First-principles data

Task: estimate the DFT (PBE) result for a neutral Sn-on-Ge antisite (site 3 of 7) in SnGe7 in P3m1 (32-atom cell, Sn-rich) (remark: doubtful).
Answer: formation energy 0.2 eV

Q: What does PBE+D3(BJ) give for the neutral titanium vacancy (VTi) in TiSn$_{2}$Se$_{6}$ in P$\bar{3}$m1 (36-atom supercell, elemental reference states)?
A: The formation energy is 4.7 eV.

Task: estimate the PET-OMat-S (machine-learned potential) result for Vac_Te^0 (site 1 of 2) in Ge4SSeTe2 in Pm (relative to the pure elements, supercell of 32 atoms) (remark: doubtful: it includes the strain energy of another functional's geometry).
Answer: formation energy 1.8 eV

Q: What does PET-OMAD-S (machine-learned potential) give for the neutral nitrogen vacancy (VN) (next to 6 Nb) in TaNbCN in P3m1 (32-atom supercell, elemental reference states)?
A: The formation energy is 1.3 eV.

Q: What does DFT (PBE) give for a neutral Re vacancy in ReAg2Cl6 in R-3 (36-atom cell, from the pure elements) (remark: doubtful: it includes the strain energy of another functional's geometry)?
A: The formation energy is 1.9 eV.

Task: estimate the DFT (r2SCAN) result for a neutral nitrogen self-interstitial (N$_\text{i}$) in Sc$_{3}$In$_{2}$N$_{5}$ in C2/m (30-atom supercell, elemental reference states) (remark: doubtful: it includes the strain energy of another functional's geometry).
Answer: formation energy 3.7 eV

Task: estimate the DFT (PBEsol) result for a neutral S-on-Se antisite in Zn2SSe in R3m (28-atom cell, from the pure elements).
Answer: formation energy -0.3 eV

Task: estimate the PBE+D3(BJ) result for the neutral antimony vacancy (VSb) in antimony trisulfide in R$\bar{3}$m (Sb-rich chemical potentials, 35 atoms per supercell, biaxial ε$_{∥}$ = -0.5% in (0001)).
Answer: formation energy 1.9 eV

Q: What does DFT (PBEsol) give for the neutral arsenic vacancy (VAs) in rock-salt lanthanum arsenide in Fm$\bar{3}$m (54-atom cell, As-rich growth conditions)?
A: The formation energy is 2.9 eV.

Q: What does DFT (PBEsol) give for a neutral W vacancy (site 1 of 2) in WMoN2 in P3m1 (32-atom cell, from the pure elements)?
A: The formation energy is 0.5 eV.

Q: What does DFT (r2SCAN) give for neutral interstitial lithium (Li$_\text{i}$) in GeSi$_{2}$ in P3m1 (24-atom cell, Ge-rich growth conditions) (remark: doubtful: it includes the strain energy of another functional's geometry)?
A: The formation energy is 0.6 eV.

Q: What does DFT (PBE) give for the neutral iridium vacancy (VIr) in WIrO$_{4}$ in I4$_{1}$md (24-atom supercell, elemental reference states)?
A: The formation energy is -2.3 eV.

Q: What does DFT (r2SCAN) give for the neutral gallium vacancy (VGa) in CsGaS$_{2}$-mC16 in C2/c (32-atom supercell, elemental reference states)?
A: The formation energy is 4.6 eV.

Q: What does LAK give for a neutral boron self-interstitial (B$_\text{i}$) in ruthenium diboride in Pmmn (24-atom cell, B-rich growth conditions) (remark: doubtful: it includes the strain energy of another functional's geometry)?
A: The formation energy is 3.3 eV.

Q: What does DFT (PBE) give for a neutral S vacancy in CuS2 in Pa-3 (24-atom cell, S-rich)?
A: The formation energy is 0.9 eV.

Task: estimate the PET-MAD-S 1.6 (machine-learned potential) result for the neutral nitrogen vacancy (VN) in ScInN$_{2}$ in I4$_{1}$/amd (32-atom supercell, elemental reference states).
Answer: formation energy 2.1 eV

Q: What does DFT (PBE) give for a neutral O interstitial in Al2CTe in R3m (64-atom cell, from the pure elements) (remark: doubtful: it includes the strain energy of another functional's geometry)?
A: The formation energy is -2.4 eV.

Task: estimate the DFT (PBE) result for a neutral Al-on-V antisite in D022 VAl3 in I4/mmm (36-atom cell, V-rich).
Answer: formation energy 2.7 eV

Q: What does DFT (PBE) give for a neutral N vacancy in WN in P63mc (36-atom cell, N-rich)?
A: The formation energy is 1.4 eV.

Task: estimate the r2SCAN+D3(BJ)-ATM result for neutral interstitial hydrogen (H$_\text{i}$) in scandium aluminate in R3c (70-atom supercell, elemental reference states) (remark: doubtful: it includes the strain energy of another functional's geometry).
Answer: formation energy 3.5 eV

Q: What does DFT (PBEsol) give for a neutral Zn vacancy in ZnCdSe2 in R3m (28-atom cell, from the pure elements)?
A: The formation energy is 3.2 eV.

Task: estimate the DFT (PBEsol) result for a neutral H interstitial in CuAlTe2 in R-3m (28-atom cell, from the pure elements).
Answer: formation energy 0.7 eV

Task: estimate the MACE-MPA-0 (machine-learned potential) result for the neutral gold vacancy (VAu) in Na$_{2}$Au in I4/mcm (24-atom cell, Na-rich growth conditions).
Answer: formation energy 0.3 eV

Task: estimate the DFT (LDA) result for neutral interstitial oxygen (O$_\text{i}$) in copper gallium sulfide in R$\bar{3}$m (28-atom supercell, elemental reference states) (remark: doubtful: it includes the strain energy of another functional's geometry).
Answer: formation energy -1.8 eV

Q: What does PET-OMAD-S (machine-learned potential) give for neutral mercury on the sulfur site (HgS) in wurtzite mercury sulfide in P6$_{3}$mc (36-atom cell, S-rich growth conditions)?
A: The formation energy is 1.8 eV.

Q: What does SevenNet-l3i5 (machine-learned potential) give for the neutral selenium vacancy (VSe) (site 2 of 2) in Ge$_{4}$SSe$_{2}$Te in Pm (32-atom supercell, elemental reference states) (remark: doubtful: it includes the strain energy of another functional's geometry)?
A: The formation energy is 1.8 eV.

Task: estimate the DFT (LDA) result for the neutral tellurium vacancy (VTe) (site 5 of 6) in a sheet of Bi$_{3}$SbTe$_{6}$ (20-atom supercell, elemental reference states).
Answer: formation energy 1.3 eV

Task: estimate the DFT (PBEsol) result for neutral cadmium on the magnesium site (CdMg) in MgCd$_{2}$ZnO$_{4}$ in P3m1 (32-atom supercell, elemental reference states).
Answer: formation energy 3.2 eV

Q: What does DFT (r2SCAN) give for neutral silver on the copper site (AgCu) in Li$_{4}$AgCuBi$_{2}$ in R3m (32-atom supercell, elemental reference states)?
A: The formation energy is -0.3 eV.

Q: What does PET-OMat-S (machine-learned potential) give for the neutral hydrogen vacancy (VH) in nickel hydride in Fm$\bar{3}$m (32-atom cell, H-rich growth conditions)?
A: The formation energy is 0.2 eV.

Task: estimate the DFT (PBEsol) result for the neutral silicon vacancy (VSi) (site 3 of 7) in GeSi$_{7}$ in R3m (32-atom cell, Si-rich growth conditions).
Answer: formation energy 2.4 eV

Q: What does DFT (r2SCAN) give for neutral interstitial oxygen (O$_\text{i}$) in TaWMo$_{2}$Si$_{8}$ in Pmmm (24-atom supercell, elemental reference states)?
A: The formation energy is 0.6 eV.